wurtzite gallium nitride (P6_3mc), defect pair of substitutional Mg on the Ga site and substitutional S on the N site, in its lowest form at each charge by HSE06 (remark: not checked against measurements) → algebraically smallest eigenvalue of P_ij, the elastic dipole tensor, in the 0 charge state (positive if the crystal expands) 15.0 eV, P_2 (q = 0), elastic dipole tensor eigenvalue with P_1 ≤ P_2 ≤ P_3 (positive for expansion) 19.1 eV, maximum eigenvalue of the elastic dipole tensor P_ij for q = 0 (positive = expansive) 19.1 eV
ordered Hf0.5Zr0.5O2 (Pc), defect pair of substitutional La on the Zr site and substitutional Ti on the Hf site, an ordered alloy, in its lowest form at each charge by DD-r²SCAN (remark: the pair may not be bound; the supercell may bias an open shell's anisotropy; not checked against measurements) → P_min (q = -3, E_F at VBM), lowest principal value of the elastic dipole tensor P_ij (P > 0 for expansion) 15.6 eV, intermediate principal double-force moment of the defect (elastic dipole, positive = expansive), charge -3, Fermi level at the top of the valence band 26.6 eV, largest principal value of the elastic dipole tensor in charge state -3 with the Fermi level at the VBM (positive for lattice expansion) 34.0 eV
monoclinic gallium oxide, defect pair of substitutional C on the O site and substitutional Zn on the Ga site, in its lowest form at each charge by r2SCAN (remark: the supercell may bias an open shell's anisotropy; not checked against measurements) → algebraically smallest eigenvalue of P_ij, the elastic dipole tensor, in the 0 charge state (positive if the crystal expands) 0.9 eV, P_2 (q = 0), elastic dipole tensor eigenvalue with P_1 ≤ P_2 ≤ P_3 (positive for expansion) 6.7 eV, maximum eigenvalue of the elastic dipole tensor P_ij for q = 0 (positive = expansive) 14.3 eV
gallium antimonide-I, substitutional O on the Sb site, in its lowest form at each charge by HSE06 (remark: not checked against measurements) → P_min (q = +1, E_F at VBM), lowest principal value of the elastic dipole tensor P_ij (P > 0 for expansion) -11.8 eV, intermediate principal double-force moment of the defect (elastic dipole, positive = expansive), charge +1, Fermi level at the top of the valence band -11.8 eV, largest principal value of the elastic dipole tensor in charge state +1 with the Fermi level at the VBM (positive for lattice expansion) 1.4 eV
cuprite (cuprous oxide), defect pair of substitutional Cl on the O site and a missing O atom, in its lowest form at each charge by HSE06 (remark: not checked against measurements) → P_min (q = +1, E_F at VBM), lowest principal value of the elastic dipole tensor P_ij (P > 0 for expansion) 1.2 eV, intermediate principal double-force moment of the defect (elastic dipole, positive = expansive), charge +1, Fermi level at the top of the valence band 1.3 eV, largest principal value of the elastic dipole tensor in charge state +1 with the Fermi level at the VBM (positive for lattice expansion) 2.4 eV
quartz-type germanium dioxide, defect pair of substitutional F on the O site and substitutional F on the O site, in its lowest form at each charge by DD-r²SCAN (remark: the pair may not be bound; not checked against measurements) → P_min (q = +2, E_F at VBM), lowest principal value of the elastic dipole tensor P_ij (P > 0 for expansion) -2.9 eV, intermediate principal double-force moment of the defect (elastic dipole, positive = expansive), charge +2, Fermi level at the top of the valence band -0.7 eV, largest principal value of the elastic dipole tensor in charge state +2 with the Fermi level at the VBM (positive for lattice expansion) 1.9 eV
diamond cubic silicon (Fd-3m), defect pair of a substitutional In dopant and an interstitial Fe atom, in its lowest form at each charge by r2SCAN → algebraically smallest eigenvalue of P_ij, the elastic dipole tensor, in the 0 charge state (positive if the crystal expands) 6.4 eV, P_2 (q = 0), elastic dipole tensor eigenvalue with P_1 ≤ P_2 ≤ P_3 (positive for expansion) 9.8 eV, maximum eigenvalue of the elastic dipole tensor P_ij for q = 0 (positive = expansive) 10.1 eV
theta-Al2O3 (C2/m), Hf on Al's site next to interstitial H, in its lowest form at each charge by r2SCAN (remark: the supercell may bias an open shell's anisotropy; not checked against measurements) → P_min (q = -1, E_F at VBM), lowest principal value of the elastic dipole tensor P_ij (P > 0 for expansion) 17.3 eV, intermediate principal double-force moment of the defect (elastic dipole, positive = expansive), charge -1, Fermi level at the top of the valence band 20.5 eV, largest principal value of the elastic dipole tensor in charge state -1 with the Fermi level at the VBM (positive for lattice expansion) 22.6 eV